Computed values

Calculations on gaseous Sn(NH2)3 (name: triamidotin) with ωB97X-D3(BJ) yield a Sn(center)–N(ligand) distance of 2.038 angstrom and an angle between two Sn–N bonds of 103 degrees.

Calculations on Al(N(CH3)2)Cp adsorbed on Al-terminated Al3Ta(110) with r²SCAN+rVV10//rev-vdW-DF2 (remark: the same calculation in rev-vdW-DF2 missed its lab check) yield an E_f (vs. Al(s), CH4(g), NH3(g), H2(g)) of 6.38 eV.